Calculated properties

With DFT (PBEsol), we obtain for trigonal Ti4Al2CN (P-3m1) (at 5 GPa) a lattice parameter a of 2.977 angstrom, a cell parameter along the c axis of 13.44 angstrom, a density ρ of 4.370 g/cm³, a mean nearest-neighbor separation of 2.247 angstrom, a shortest Al–neighbor distance in the first coordination shell of 2.793 angstrom and a maximum first-shell bond length around aluminum of 2.977 angstrom. Experimentally, Ti2AlC0.5N0.5 (alloy, hexagonal, P63/mmc) at ambient pressure has a density of 4.2 g/cm³ (polycrystal, experimental density).

With DFT (PBEsol), we obtain for trigonal CdZn2SSe2 (P3m1) (at 1.5 GPa) a lattice parameter a of 3.994 angstrom, a cell parameter along the c axis of 9.814 angstrom, a density ρ of 5.306 g/cm³, a mean nearest-neighbor separation of 2.392 angstrom, a shortest S–neighbor distance in the first coordination shell of 2.296 angstrom and a maximum first-shell bond length around sulfur of 2.482 angstrom.

With DFT (PBE), we obtain for cubic CaVO3 (Pm-3m) (at 12 GPa) a lattice parameter a of 3.733 angstrom, a density ρ of 4.438 g/cm³, a mean nearest-neighbor separation of 2.021 angstrom, a shortest V–neighbor distance in the first coordination shell of 1.867 angstrom, a maximum first-shell bond length around vanadium of 1.867 angstrom and a ΔV/V of -5.492 %. Experimentally, CaVO3 (cubic perovskite, Pm-3m) at ambient pressure has a = 3.76 Å. Experimentally, CaVO3 (perovskite type, Pnma) at ambient pressure has a density of 4.291 g/cm³ (X-ray cell volume).

With DFT (r2SCAN), we obtain for orthorhombic HfTi2SiO8 (Pmmm) (at 2.5 GPa) a lattice parameter a of 2.953 angstrom, a b-axis lattice constant of 6.438 angstrom, a cell parameter along the c axis of 6.484 angstrom, a density ρ of 5.796 g/cm³, a mean nearest-neighbor separation of 1.897 angstrom and a shortest Ti–neighbor distance in the first coordination shell of 1.894 angstrom.

Calculations on orthorhombic TiIrSi (Pnma) (+1.2% uniaxial strain along [010]) with DFT (PBEsol) yield a lattice parameter a of 6.185 angstrom, a b-axis lattice constant of 3.891 angstrom, a cell parameter along the c axis of 7.159 angstrom, a density ρ of 10.34 g/cm³, a mean nearest-neighbor separation of 2.471 angstrom and a shortest Si–neighbor distance in the first coordination shell of 2.373 angstrom.

Calculations on tetragonal Sr2RuTaO6 (P4/mmm) (+1.5% uniaxial strain along [110]) with DFT (PBEsol) yield a lattice parameter a of 3.990 angstrom, a cell parameter along the c axis of 7.885 angstrom, a density ρ of 7.321 g/cm³, a mean nearest-neighbor separation of 2.109 angstrom, a shortest Sr–neighbor distance in the first coordination shell of 2.656 angstrom and a maximum first-shell bond length around strontium of 2.962 angstrom.

With DFT (PBE), we obtain for brookite TiO2 (Pbca) (-3% uniaxial strain along [001]) a lattice parameter a of 5.220 angstrom, a b-axis lattice constant of 9.371 angstrom, a cell parameter along the c axis of 5.341 angstrom, a density ρ of 4.061 g/cm³, a mean nearest-neighbor separation of 1.891 angstrom and a shortest O–neighbor distance in the first coordination shell of 1.868 angstrom. Experiment gives TiO2 (oP24, Pbca) a = 9.19 Å (on the paper's own axes). Experiment gives unstrained TiO2 (brookite, Pbca) a density of 4130 kg/m³ (calculated from lattice parameters).

Calculations on Mg4ZrTiO8 (C2/m) with DFT (PBEsol) yield a lattice parameter a of 10.50 angstrom, a b-axis lattice constant of 5.991 angstrom, a cell parameter along the c axis of 6.133 angstrom, a density ρ of 3.844 g/cm³, a mean nearest-neighbor separation of 1.988 angstrom and an angle between the a and c axes of the conventional cell of 125.3 °.

Calculations on Mn2SeO4F2 (C2/c) with PBE+U yield a lattice parameter a of 12.09 angstrom, a b-axis lattice constant of 4.877 angstrom, a cell parameter along the c axis of 8.070 angstrom and an angle between the a and c axes of the conventional cell of 115.5 °.

Calculations on orthorhombic HfZr2TiN4 (Pmm2) (+2% uniaxial strain along [100]) with DFT (PBE) yield a lattice parameter a of 3.192 angstrom, a b-axis lattice constant of 5.384 angstrom, a cell parameter along the c axis of 5.383 angstrom, a density ρ of 8.343 g/cm³, a mean nearest-neighbor separation of 2.220 angstrom and a shortest Ti–neighbor distance in the first coordination shell of 2.188 angstrom.

With DFT (PBEsol), we obtain for orthorhombic Hf2Zr2TiN5 (Immm) a lattice parameter a of 3.161 angstrom, a b-axis lattice constant of 4.476 angstrom, a cell parameter along the c axis of 15.81 angstrom, a density ρ of 9.757 g/cm³, a mean nearest-neighbor separation of 2.218 angstrom and a shortest Ti–neighbor distance in the first coordination shell of 2.204 angstrom.

With DFT (LDA), we obtain for rhombohedral LaAlO3 (R-3c) a lattice parameter a of 5.309 angstrom, a cell parameter along the c axis of 12.95 angstrom, a density ρ of 6.741 g/cm³, a mean nearest-neighbor separation of 2.002 angstrom, a shortest O–neighbor distance in the first coordination shell of 1.882 angstrom and a maximum first-shell bond length around oxygen of 1.882 angstrom. In experiments on LaAlO3 (R-3c), a = 3.79 Å (rhombohedrally distorted perovskite, pseudo-cubic cell) and the density is 6.51 g/cm³ (rhombohedral perovskite).